First-principles data

[DD-PBE0 on HSE06 geometries] rutile GeO2 (P42/mnm), F–vacancy defect pair (F_O–V_Ge), charge -2, spin 1/2, about Cs symmetry, nucleus: Ge with 6 O at 1.86 to 1.91 Å, 1.91 Å from the atom with the most spin: ⁷³Ge NQCC (eQV_zz/h) = 13.9 MHz, spin-up minus spin-down electron count in the atom's Voronoi cell = -0.008 electrons
[hybrid DFT (HSE06)] low quartz (SiO2), Ge–O defect pair (Ge_Si–O_i), charge +2, spin 1, about C1 symmetry, nucleus: Ge with 4 O at 1.69 to 1.91 Å, part of the defect, 3.3 Å from the atom with the most spin: ⁷³Ge NQCC (eQV_zz/h) = -62.8 MHz, asymmetry of the EFG tensor = 0.28, spin-up minus spin-down electron count in the atom's Voronoi cell = 0.000 electrons